[rev-vdW-DF2] Au/graphene (single adatom) at 3% biaxial tension (remark: the same calculation in r2SCAN+rVV10 missed its lab check on metal adatoms): adsorption energy referenced to the isolated gas-phase atom (negative if bound) = -0.436 eV
[HSE06-D3(BJ)//r2SCAN+rVV10 with a ωB97M-V cluster correction] Si(100)-(2×1) saturated with coadsorbed NH₂ and H (one of each per dimer, NH₂ in a same-side arrangement along the row), etch step (*Si)2(*SiH)Si(NH2) + HBr(g) → (*Si)2(*SiH)SiBr + NH3(g) (HBr replacing NH2), 1.18 nm² cell (remark: r2SCAN+rVV10 missed its lab check on barriers; a higher saddle may lie on the way; a lower path may exist; the saddle covers only a later part of the step): ΔE‡ relative to the adsorbed reactants = 0.45 eV, ΔE‡ measured from the separated reactants = -0.57 eV
[r2SCAN+rVV10//rev-vdW-DF2] CHOH* → CH* + OH* on the Mo/Si-terminated tetragonal MoSi₂(110) surface (remark: not checked against measurements): surface reaction energy ΔE, each adsorbate in its own cell = -2.20 eV
[LAK on r2SCAN geometries] amorphous In-Ga-Zn-O (In:Ga:Zn = 2:1:2), In atom (bonded to 6 O; 3.04 Å from the defect) at interstitial H (charge +1; as a hydroxyl; nearest metals Zn at 2.4 Å, Zn at 2.5 Å, Zn at 2.5 Å, In at 2.6 Å and In at 3.0 Å) (remark: such values missed their lab check, which had only other elements; a learned potential made the glass; includes a lasting rearrangement of the glass): C_Q(¹¹⁵In) = 179 MHz
[PBEsol (partly with r2SCAN force constants) + T-matrix and Boltzmann transport] zinc-blende GeSi, N interstitial, ordered model, charge +1, no free-carrier scattering (remark: the same calculation in r2SCAN missed its lab check on dopants that give free carriers; rough, as its electronic state depends on the k-points; the real, disordered material conducts heat much less well; rough, as an atom is too loosely held to be harmonic; the force constants are rough): threshold defect concentration (10% decrease in lattice thermal conductivity κ_lat, 300 K) = 1.9e+18 per cm³, threshold defect concentration (50% decrease in lattice thermal conductivity κ_lat, 300 K) = 3.5e+19 per cm³
[PW6B95-D3(BJ)//ωB97X-D3(BJ)] homogeneous gas-phase protolytic reaction between RhF₆ and CH₃CH₂OH producing Rh(CH₃CH₂O)F₅ and HF (remark: the same calculation in ωB97M-V missed its lab check on activation energies; spin-contaminated): enthalpy of TS 1 of 2 at 298 K relative to the separated reactants, doublet surface = -90.7 kJ/mol
[transition-state theory on HSE06-D3(BJ)//r2SCAN+rVV10] (0001) face of β-Si₃N₄ bearing 6.0 NH₂ and 6.0 NH per 100 Å², reaction N-SiBr3* + NH3 → N-SiBr2(NH2)* + HBr (co-reactant's ligand exchange; following N-H* + SiBr4 → N-SiBr3* + HBr; the grafted Si is bonded to one NH of the surface), 1.50 nm² cell (remark: r2SCAN+rVV10 missed its lab check on barriers; the products lie above the transition state): log10(k_f/s⁻¹) at 300 °C starting from the adsorbed pre-reaction complex = 9.3, log10(k_f/s⁻¹) at 400 °C starting from the adsorbed pre-reaction complex = 10.0
[HSE06 hybrid DFT] hexagonal La2O3 (P-3m1), Al on La's site next to interstitial H, charge 0, spin 1/2, about C1 symmetry, nucleus: Al with 4 O at 1.79 to 1.80 Å, part of the defect, 4.08 Å from the atom with the most spin (remark: this charge is never the stable one; the cell is far too small for this state; the isotropic part lacks core polarization): aluminum-27 A-tensor principal value closest to zero = 11.9 MHz, principal ²⁷Al hyperfine coupling of second-largest magnitude = 12.2 MHz, largest-magnitude principal component of A(²⁷Al) = 12.8 MHz
[ωB97M-V/SMD//B3LYP-D4] aqueous hydrolysis of the Si–N bond in the silicon nitride cluster model Si(OH)₃–N(SiH₃)₂, assisted by acetic acid, 3 further explicit waters, etchant at 1 mol/L, an alternative to the lowest path found, associative path (remark: this method missed its lab check; ωB97M-V's Si-N barriers are far below those from measured etch rates): ΔG‡ at 25 °C (maximum rise in G from the reactants or any prior minimum) = 82.7 kJ/mol
[binary-encounter-Bethe (BEB) theory on G0W0 levels//ωB97X-D3(BJ)] gaseous POBr2, name: dibromooxophosphorus (remark: not checked against measurements): total ionisation cross section σ_ion for 70 eV electrons = 12.5 Å², total ionisation cross section σ_ion for 100 eV electrons = 12.0 Å², total ionisation cross section σ_ion for 200 eV electrons = 9.28 Å², total ionisation cross section σ_ion for 500 eV electrons = 5.33 Å², total ionisation cross section σ_ion for 1000 eV electrons = 3.20 Å²
[ωB97M-V//r2SCAN+rVV10 with a CCSD(T) cluster correction] α-quartz SiO₂(0001) with 9.7 geminal OH groups per nm², etch step (*O)2SiF2 + HF(g) → (*O)SiF3 + *OH (HF breaking the Si-O back bond, with a neighbouring group of the surface as the proton's relay), 1.44 nm² cell (remark: r2SCAN+rVV10 missed its lab check on barriers; a higher saddle may lie on the way; the saddle covers only a later part of the step): intrinsic barrier from the adsorbed state = 1.37 eV
[binary-encounter-Bethe (BEB) theory on G0W0 levels//ωB97X-D3(BJ)] gaseous Si2Br6, name: hexabromodisilane (remark: not checked against measurements): total ionisation cross section σ_ion for 12 eV electrons = 1.18 Å², total ionisation cross section σ_ion for 15 eV electrons = 6.33 Å², total ionisation cross section σ_ion for 20 eV electrons = 14.5 Å², total ionisation cross section σ_ion for 30 eV electrons = 24.3 Å², total ionisation cross section σ_ion for 50 eV electrons = 30.6 Å², total ionisation cross section σ_ion for 70 eV electrons = 30.8 Å²
[r2SCAN ΔSCF on r2SCAN+rVV10 geometries] bare m-HfO₂(1̄11) surface, O atom (bonded to O and 2 Hf of the surface) of adsorbed atomic O, coverage 0.76 per nm² (remark: its lab check passed, but had no case like this; less sure, as electrons probably drifted into a level that the hole pulls down): E_B(O 1s) (adsorbate-free surface E_vac = 0, calibrated to one experimental line) = 537.75 eV, binding energy offset of the oxygen 1s photoemission peak from the substrate's own peak = 2.27 eV, final-state (screening) contribution to the O 1s binding energy shift from the substrate line = 0.25 eV
[LAK on r2SCAN geometries] amorphous In-Ga-O with In:Ga = 1:2, In atom (with a share of the trapped electrons; neighbours O at 2.13, 2.15, 2.16 and 2.18 Å; nearest metal Ga at 2.55 Å; 2.09 Å from the defect) at an O vacancy (charge 0; the missing O was bonded to 2 In and 1 Ga; nearest metals Ga at 1.4 Å, In at 2.1 Å, In at 2.5 Å, Ga at 2.9 Å and Ga at 3.3 Å) (remark: such values missed their lab check, which had only other elements; a learned potential made the glass; the sign means little, as η is near 1): C_Q(¹¹⁵In) = -254 MHz, asymmetry parameter of the nuclear quadrupole interaction = 0.95
[ωB97M-V//ωB97X-D3(BJ)] gas-phase silylation Ir(acac)(cod) + SiH₂Cl₂ → Ir(SiHCl₂)(cod) + Hacac, Hacac: acetylacetone (enol), acac: acetylacetonate, cod: 1,5-cyclooctadiene (remark: not checked against measurements): enthalpy change at 298 K from the separated reactants to the singlet activated complex of step 1 of 2 = 3.5 kJ/mol
[ωB97X-D3(BJ)] gas-phase ligand exchange Cu(Me-amd) + AlCl3 → CuCl + Al(Me-amd)Cl2, Me-amd: N,N'-dimethylacetamidinate: ΔS of reaction at 1 bar and 298 K = -18.6 J/(mol K)